DFT results

PdIr₃Ge₄ (Pm) / LDA / density of states within about 0.2 eV of the Fermi level 0.325 states/eV per atom